DFT results

[HSEsol] Yb2CoNi3Si4 [C222] (remark: doubtful: it includes the strain energy of another functional's geometry): energy of mixing ΔE_mix (reference states: YbNi2Si2 and YbCo2Si2, both in space group I4/mmm) = -33.27 meV/atom
[DFT-r2SCAN] HfZr4Ag [P4/mmm], neutral missing Zr atom (next to 4 Ag and 8 Zr), 24 atoms per supercell, pure elements as reference: defect formation enthalpy ΔHf = 2.29 eV
[DFT-PBEsol] Ga4AlP5 [R3m]: elastic tensor component C13 = 41.51 GPa, elastic tensor component C33 = 173.4 GPa, elastic tensor component C44 = 45.72 GPa, Poisson's ratio from the Hill-averaged bulk and shear moduli = 0.249, Vickers hardness predicted by an empirical model = 7.800 GPa, polycrystalline longitudinal sound velocity = 6.378 km s⁻¹
[DFT-r2SCAN] Ti4Mo [P-1], neutral missing Ti atom (next to 4 Mo and 10 Ti), 30 atoms/cell: mean outward displacement of first-shell atoms from the defect site = -0.178 angstrom, largest displacement of a host atom = 0.999 angstrom
[rev-vdW-DF2+SOC] IrNi3(110) [P4/mmm], t_film = 11.0 Å: workfunction = 5.37 eV
[DFT (LDA)] Rb2TaSCl5 [I4mm], Sb-on-S substitution, substitution level 1/4: total magnetization of the cell = 1 Bohr magnetons, highest spin moment of any atom = 0.575 Bohr magnetons
[DFT-PBEsol] angelellite (Fe4As2O11) [P-1], Sn-on-Fe substitution (site 2 of 2), substitution level 1/8 (remark: not the ground state): N(E) within ~0.4 eV of EF = 0.429 states/eV per atom, spin polarisation of the electronic states near the Fermi level = -75.64 %, total magnetization of the cell = 30 Bohr magnetons, highest spin moment of any atom = 3.765 Bohr magnetons
[DFT-HSE06] As2S2Se, Pb substituting for As (site 2 of 2) in a sheet, 1 in 8 (remark: doubtful): workfunction = 6.23 eV
[DFT-PBEsol] TaNb2W2Mo(010) [Amm2], t_film = 9.0 Å: N(E) within ~0.2 eV of EF = 0.869 states/eV per atom
[DFT-HSE06] ScHfCu(110) [I4mm], t_film = 11.1 Å (remark: doubtful: it includes the strain energy of another functional's geometry): γ_surf = 1.41 J/m²
[DFT-r2SCAN] NbWSi3C5 [P3m1], neutral missing Nb atom, 40 atoms/cell: mean outward displacement of first-shell atoms from the defect site = -0.010 angstrom, largest displacement of a host atom = 0.109 angstrom
[optB86b-vdW] Sr2HgAsSb(100) [Cmc21], t_film = 9.2 Å: electron affinity (EA) = 3.39 eV
[SCAN] MnRuP4 [P2/m]: magnetization M = 0.17 μB/atom
[DFT-PBEsol] Nb2W5Mo5 [C2/m]: N(E) within ~0.4 eV of EF = 0.469 states/eV per atom, G_VRH = 129.1 GPa, isotropic Young's modulus in the Voigt–Reuss–Hill (VRH) scheme = 336.0 GPa, Poisson's ratio from the Hill-averaged bulk and shear moduli = 0.301
[revTPSS] Yb3Si5 [P31m], In-on-Si substitution (3-fold site), substitution level 1/15 (remark: doubtful: it includes the strain energy of another functional's geometry): substitutional energy = 0.91 eV
[DFT (LDA)] Ru2CoAl3 [Fmmm], Zn substituting for Al (next to 2 Co and 6 Ru), 1 in 12: N(E) within ~0.4 eV of EF = 0.786 states/eV per atom